First-principles data

AsCu2LiS4 in I-42m; r²SCAN+SOC; hole effective mass mh* harmonically averaged over directions: 0.529 m_0
iron titanium silicide (Fe3Ti2Si) in P-3m1; DFT-LDA; hole effective mass mh* harmonically averaged over directions: 0.350 m_0; Voigt–Reuss–Hill shear modulus: 144.1 GPa; modulus of elasticity (Hill average): 363.5 GPa; maximum zone-centre vibrational frequency of the computational cell: 349.4 1/cm; Poisson's ratio νH in the Hill approximation: 0.262; longitudinal sound velocity vl (polycrystalline): 7.899 km s⁻¹
cesium gold iodide (Cs2AuI) in Cmcm; WC; hole effective mass mh* harmonically averaged over directions: 0.683 m_0
bismuth tin selenide (Bi2SnSe5) in P1; rVV10 (remark: doubtful); hole effective mass mh* harmonically averaged over directions: 0.576 m_0
HgNaSbTe4 in I-4; GAM; hole effective mass mh* harmonically averaged over directions: 0.904 m_0
cesium lithium zinc selenide (CsLiZnSe2) in I-4m2; HLE16; hole effective mass mh* harmonically averaged over directions: 1.086 m_0
Al4AsInSb4 in R3m; r2SCAN meta-GGA; hole effective mass mh* harmonically averaged over directions: 0.185 m_0
cesium rubidium thallium chloride (CsRb2TlCl4) in P2/m; DFT (PBEsol) (remark: doubtful); hole effective mass mh* harmonically averaged over directions: 2.075 m_0
Bi2ClInSe3Te in Cm; DFT (PBEsol); hole effective mass mh* harmonically averaged over directions: 0.387 m_0; Voigt–Reuss–Hill shear modulus: 14.00 GPa; modulus of elasticity (Hill average): 35.64 GPa; maximum zone-centre vibrational frequency of the computational cell: 195.3 1/cm; Poisson's ratio νH in the Hill approximation: 0.273; longitudinal sound velocity vl (polycrystalline): 2.520 km s⁻¹
Al5As3GaSb3 in P3m1; mBEEF; hole effective mass mh* harmonically averaged over directions: 0.214 m_0
Ir3RhP4S4 in R3; r2SCAN meta-GGA; hole effective mass mh* harmonically averaged over directions: 0.535 m_0; maximum zone-centre vibrational frequency of the computational cell: 471.9 1/cm; formation energy referenced to the P213 phases of IrPS and RhPS: -0.421 meV atom⁻¹
Al6As5Sb in P-4m2; DFT (PBEsol) (remark: doubtful); hole effective mass mh* harmonically averaged over directions: 0.252 m_0
AgGaGeSe4 in I-4; DFT (PBEsol); hole effective mass mh* harmonically averaged over directions: 0.247 m_0; Voigt–Reuss–Hill shear modulus: 19.85 GPa; modulus of elasticity (Hill average): 50.33 GPa; elastic modulus C11: 51.17 GPa; elastic modulus C12: 22.92 GPa
gold tantalum selenide (Au3TaSe4) in P-43m; DFT-LDA; hole effective mass mh* harmonically averaged over directions: 0.447 m_0
O12SbSn2Ta3 in P1; HSE06 hybrid DFT; hole effective mass mh* harmonically averaged over directions: 1.325 m_0; formation energy referenced to the C2/c phases of SnSb2O6 and SnTa2O6: -12.35 meV atom⁻¹
CsRbSF6 in P3m1; DFT (PBEsol) (remark: doubtful); hole effective mass mh* harmonically averaged over directions: 3.780 m_0